DFT results

La3PTe2 (C2/c) by HSE06 hybrid DFT -> theoretical band gap 0.00 eV